Computed values

compound; case; method; remark; result
4-layer MoSe₂ slab with the stacking sequence AbA BcB CbC BaB; stacking order: bottom → top, anions: uppercase; rev-vdW-DF2 with spin-orbit coupling; not checked against measurements; "layer-projected weight of the conduction band minimum (CBM) on layer 1 from the bottom 22 %; layer-projected weight of the conduction band minimum (CBM) on layer 2 from the bottom 40 %; layer-projected weight of the conduction band minimum (CBM) on layer 3 from the bottom 30 %; layer-projected weight of the conduction band minimum (CBM) on layer 4 from the bottom 8 %"
gas-phase reaction Ir(EtCp)(C2H4)2 → Ir(C2H4)2 + EtCp; -; a collision-limit estimate on PBE0-D3(BJ); not checked against measurements; "log₁₀ of the upper-bound high-pressure-limit rate coefficient in s⁻¹ at 200 °C -18.3; log₁₀ of the upper-bound high-pressure-limit rate coefficient in s⁻¹ at 300 °C -11.5; log₁₀ of the upper-bound high-pressure-limit rate coefficient in s⁻¹ at 400 °C -6.8"